- 4H-silicon carbide, Mn dopant on a Si site, 4H polytype, charge +1, spin 1, on the hexagonal site of Si, about C3v symmetry, nucleus: C with 4 Si at 1.88 to 1.89 Å, 3.62 Å from the atom with the most spin, mean of 3 alike: PBEsol on HSE06 geometries (remark: may be spin-contaminated) isotropic ¹³C hyperfine coupling constant 0.45 MHz, anisotropic ¹³C HFC A_aniso (A∥ = A_iso + 2A_aniso) 0.56 MHz, Voronoi atomic spin population ρ 0.001 electrons